Computed values

Crystal	Symmetry	Case	Functional	Remark	Result
hexagonal Sr5O(PO4)3	P63/m, No. 176	at 300 kelvin	r2SCAN	-	four phonon percent of heat carrying phonons scattering 10; tunnelling percent of conductivity 36
RhIrIn4	P4/mmm	-	r2SCAN	-	field gradient Vzz (Rh) -0.87 ×10²¹ V/m²; field gradient Vzz (Ir) -0.64 ×10²¹ V/m²; field gradient's asymmetry (Ir) 0.00; quadrupole coupling size (Ir) 12.5 MHz; highest NQR line (Ir) 6.26 MHz
Mg3IrCu	Cmcm	193Ir Mössbauer spectrum	r2SCAN	-	quadrupole splitting (Ir) -0.95 mm/s; field gradient Vzz (Ir) -6.13 ×10²¹ V/m²; field gradient's asymmetry (Ir) 0.07
orthorhombic Cs2CuAuF8	Immm, No. 71	-	r2SCAN+U	-	field gradient Vzz (Au) -13.3 ×10²¹ V/m²; field gradient's asymmetry (Au) 0.31; quadrupole coupling size (Au) 175 MHz; highest NQR line (Au) 89.0 MHz
tetragonal RuBi4I2	I4/m, No. 87	-	r2SCAN+SOC	The undoped crystal's own electrons and holes change the coefficient by 10 μV/K or more up to 10¹⁹ per cm³ at 600 K and up to 10²⁰ at 900 K, and the second set's often at heavier doping and lower temperature too. Those values, of which some even have their sign reversed, hang on the gap, and on giving electrons and holes the same relaxation time. r2SCAN usually makes a gap too narrow. HSE06 gives these bands a gap of 0.83 eV	undoped carriers of each sign (300 K) 9e+14 per cm³
tetragonal Sr2Pd3AuSi4	P-4m2, No. 115	197Au Mössbauer parameters	r2SCAN	-	quadrupole splitting (Au) 0.15 mm/s
rhombohedral ZnInGaO4	R3m, No. 160	substitutional tin impurity at the indium site	r2SCAN with HSE06 band edges	further charges may be stable	transition level above valence band (+1/0) 2.98 eV
VB2(10-11)/ZnSb(001)	-	-	r2SCAN+rVV10 with HSE06 band edges	this method failed a lab check: a barrier's change between two metals on one substrate	electron barrier 0.25 eV; hole barrier 0.32 eV
SrAu4As2	P42/mnm	197Au Mössbauer spectrum	r2SCAN	-	quadrupole splitting (Au) -0.94 mm/s; field gradient Vzz (Au) -8.58 ×10²¹ V/m²; field gradient's asymmetry (Au) 0.45
tetragonal Ta2NbAu2	I4/mmm, No. 139	197Au Mössbauer parameters	r2SCAN	-	quadrupole splitting (Au) -1.28 mm/s; field gradient Vzz (Au) -12.1 ×10²¹ V/m²; field gradient's asymmetry (Au) 0.00
monoclinic BaAgN	C2/m, No. 12	-	r2SCAN+rVV10	-	shear modulus 17.3 GPa; Young's modulus 46.1 GPa; Poisson ratio 0.33; hydrostatic bulk modulus 42.8 GPa; universal anisotropy index 0.35; bulk over shear modulus 2.60
AgCuIn2S4	I-42m	-	GW (G0W0 from r2SCAN)	-	theoretical least direct gap 0.93 eV; theoretical band gap with spin-orbit coupling 0.91 eV; theoretical least direct gap with spin-orbit coupling 0.91 eV
orthorhombic LaO(O2)	Cmcm, No. 63	-	r2SCAN	-	rms displacement at 298 K (La, a) 0.071 Å; rms displacement at 298 K (La, b) 0.081 Å; rms displacement at 298 K (La, c) 0.072 Å; rms displacement at 298 K (O, a) 0.110 Å; rms displacement at 298 K (O, b) 0.113 Å; rms displacement at 298 K (O, c) 0.096 Å
Ag3Co(CN)6	P-31m	electrons	HSE06+SOC	-	Seebeck coefficient at 600 K (doping 1e+18 per cm³) -725 μV/K; Seebeck coefficient at 600 K (doping 1e+19 per cm³) -527 μV/K; Seebeck coefficient at 600 K (doping 1e+20 per cm³) -335 μV/K; Seebeck coefficient at 600 K (doping 1e+21 per cm³) -167 μV/K
monoclinic FePd8Al2	C2/m, No. 12	-	r2SCAN+SOC	-	orbital moments (spins along [0.31 0 1], Fe) 0.067 μB; orbital moments (spins along b, Fe) 0.060 μB
tetragonal Mn2Fe4Ga2C	P4/mmm, No. 123	-	r2SCAN	-	universal anisotropy index 1.2
cubic CaMo2O4	Fd-3m, No. 227	-	r2SCAN+U	-	rms displacement along one axis at 0 K (Ca) 0.047 Å; rms displacement along one axis at 0 K (Mo) 0.034 Å; rms displacement along one axis at 0 K (O) 0.055 Å
Co2RhIr	P4mm	193Ir Mössbauer spectrum	r2SCAN	-	quadrupole splitting (Ir) 0.71 mm/s; field gradient Vzz (Ir) 4.58 ×10²¹ V/m²; field gradient's asymmetry (Ir) 0.00
ZnO	-	conduction electrons	PBEsol on HSE06 bands	-	drift mobility at 300 K 350 cm²/(V s); weighted mobility at 300 K 44 cm²/(V s); diffusion coefficient at 300 K 9.0 cm²/s; momentum relaxation time at 300 K 52 fs; acoustic branches share of resistance to nearest 5 percent 25; modelled highest power factor at 300 K 5.4 μW/(cm K²)
BiSb3Te6	R3m	holes	r2SCAN+SOC	The undoped crystal's own electrons and holes change the coefficient by 10 μV/K or more up to 10¹⁹ per cm³ at 300 K, up to 10¹⁹ at 600 K and up to 10²⁰ at 900 K, and the second set's often at heavier doping and lower temperature too. Those values hang on the gap, and on giving electrons and holes the same relaxation time. r2SCAN usually makes a gap too narrow. HSE06 gives these bands a gap of 0.13 eV	highest power factor over relaxation time (300 K) 19 ×10¹⁰ W/(m K² s); highest power factor over relaxation time (600 K) 30 ×10¹⁰ W/(m K² s); highest power factor over relaxation time (900 K) 37 ×10¹⁰ W/(m K² s)
tetragonal MnNi12Ga3	P4/mmm, No. 123	-	r2SCAN+SOC	-	magnetic anisotropy constant -0.060 MJ/m³; magnetic anisotropy energy -0.011 meV per magnetic atom
MnSi/Si(110) Schottky contact, with Pt segregated at the interface	-	-	r2SCAN	-	interface energy 0.85 J/m²
monoclinic Li3NbO4	P2/c, No. 13	niobium-on-lithium antisite, 2e site at (0, 0.09, 0.25), most favorable growth conditions for the defect	r2SCAN with HSE06 band edges	further charges may be stable	formation energy with Fermi level at valence band top (charge +4) -13.09 eV; formation energy with Fermi level at valence band top (charge +3) -9.57 eV; formation energy with Fermi level at valence band top (charge +2) -6.08 eV; formation energy with Fermi level at valence band top (charge +1) -2.15 eV; formation energy with Fermi level at valence band top (charge 0) 2.01 eV; formation energy with Fermi level at valence band top (charge -1) 6.49 eV
V2O5	Cc	-	r2SCAN	-	rms displacement along one axis at 0 K (V) 0.043 Å; rms displacement along one axis at 0 K (O) 0.066 Å